Mg6Cd3In [P21/m, No. 11] by r2SCAN, from the Fermi surface → mean plasma frequency 5.35 eV
HgIn4P4S [I-4, No. 82] by HSE06 hybrid DFT → computed band gap 1.0 eV
Y4GaN3 [P63/mmc, No. 194] by r2SCAN, for the best-conducting or the mean polarisation (remark: above a zero of ε1 at 1.04 eV that is too damped to count) → energy of the lowest plasmon for the best-conducting or the mean polarisation 13.07 eV
ZrGeSb [P4/nmm, No. 129] by DFT (PBEsol) → bulk modulus 110 GPa
orthorhombic indium monosulfide, start: r²SCAN by GW (G₀W₀@r2SCAN) → computed band gap 1.9 eV; vs lab value: band gap = 2.07 eV (β, orthorhombic, indirect)
InCr(BO3)2 [R-3, No. 148] by r2SCAN meta-GGA → density 4.95 g/cm³, energy above competing phases 0 meV/atom, cohesive energy 5.94 eV/atom
Ac2Be2O5 [C2/c, No. 15] by HSE06 hybrid DFT → volume 12 Å³ per atom
ScHf4N4 [I4/m, No. 87] by the Boltzmann equation for a metal (on r2SCAN's electron-phonon coupling, with PBEsol's spin-orbit correction) → mean free path of electrons at 300 K in r2SCAN, with any correction for spin-orbit coupling 5.4 nm, phonon-limited resistivity at 300 K in r2SCAN, with any correction for spin-orbit coupling 33.40 μΩ cm, resistivity at 300 K of a square wire 8 nm wide in r2SCAN, with any correction for spin-orbit coupling 41.3 μΩ cm, Drude lifetime of the electrons at 300 K in r2SCAN, with any correction for spin-orbit coupling 8.8 fs, ratio of the highest to the lowest resistivity by direction in r2SCAN, with any correction for spin-orbit coupling 1.39, phonon-limited resistivity at 300 K along the best direction in r2SCAN, with any correction for spin-orbit coupling 27.16 μΩ cm
K2Cu3Ge5O14 [P-1, No. 2] by r2SCAN+U → shear modulus 34 GPa, Young's modulus 87 GPa
Zr3SnO8 [P2, No. 3] by G0W0 with spin-orbit coupling → computed band gap 5.7 eV
V2AlN [P63/mmc, No. 194] by DFT (PBEsol) → shear modulus 137 GPa, Young's modulus 331 GPa
ZrSnSe4 [P2/m] by r2SCAN meta-GGA → formation energy -0.9 eV per atom
ZnBeTe2 [P-4m2, No. 115] by r2SCAN+rVV10 → density 5.43 g/cm³, energy above competing phases 18 meV/atom, cohesive energy 3.12 eV/atom
ordered CdTe0.25Se0.75 [I-42m, No. 121], temperature: 300, bands: hse06, carriers: electrons, doping: 19 by strained cells' stresses (r2SCAN+rVV10) → longitudinal modulus, as AMSET was given it 70 GPa
μ-phase Ta6Ni7 by r2SCAN+rVV10 → volume 14 Å³ per atom
Mg4Mo2O9 [C2/c, No. 15] by HSE06 hybrid DFT → formation energy -2.4 eV per atom
Na4Sn2Bi5 (1 0 -1) surface [P2/m, No. 10] by r2SCAN+rVV10 → surface energy 0.2 J/m²
ScCdIn2 [P4/mmm, No. 123] by phonons alone in PBEsol, at 300 K → mean free path of electrons at 300 K 16.7 nm
Hf2InN [P63/mmc, No. 194] by r2SCAN meta-GGA → root-mean-square Fermi velocity 5.58 10⁵ m/s, plasma frequency along a 4.23 eV, plasma frequency along b 4.23 eV, plasma frequency along c 3.75 eV
orthorhombic ZnGeN2 [Pna21] by r2SCAN meta-GGA → lattice thermal conductivity in its best direction at 300 K by the Boltzmann equation in r2SCAN 66.16 W/(m K)
BaV8O16 [P-1, No. 2] by r2SCAN+U → computed band gap 0.2 eV
Ag3O (10-10) surface [P-31m, No. 162] by r2SCAN meta-GGA → surface energy 0.9 J/m²
tetragonal AIS by TASK → computed excess of the least direct gap over the band gap in TASK 0.00 eV
Sc3Cu [Pnma] by r2SCAN meta-GGA → width of the hyperbolic range of photon energy 0.00 eV, chroma C* 4, lightness L* 78, redness a* 0.00, yellowness b* 4, least plasma energy over polarisations 1.13 eV
germanium(IV) sulfide [I-42d, No. 122] by r2SCAN meta-GGA → electron effective mass 1.17 electron masses
germanium ditelluride [I-42d, No. 122] by HSEsol → computed band gap 0.8 eV; vs lab value: GeTe2 (phase not stated): optical gap = 0.82 eV (film, annealed at 100 °C, partly crystallised, Tauc plot)
Sr2Ca2As2O [I4/mmm, No. 139] by r2SCAN+rVV10 → shear modulus 44 GPa, Young's modulus 106 GPa
Pr4Co2Sn5 [C2/m, No. 12] by r2SCAN meta-GGA → shear modulus 39 GPa, Young's modulus 98 GPa
CaBe2N2 [I4/mcm], (001) surface by r2SCAN+rVV10 → ionization energy 2.1 eV
Mo3Al2GeSi3 [C2, No. 5] by r2SCAN+rVV10, for the best-conducting or the mean polarisation (remark: above a zero of ε1 at 0.86 eV that is too damped to count) → energy of the lowest plasmon for the best-conducting or the mean polarisation 20.82 eV
Sb4S3 [Pnma, No. 62] by HSE06+D3 → magnetic moment 0.0 μB per atom
wurtzite GaAs [P63mc] by HSE06 hybrid DFT → magnetic moment 0.0 μB per atom